{"formula": "ordered Ba0.5Sr0.5ZrO3", "sg": "Pmn21", "xc": "LDA", "remark": "doubtful: it includes the strain energy of another functional's geometry", "formation energy referenced to the Pnma phases of SrZrO3 and BaZrO3 [meV per atom]": 12.29}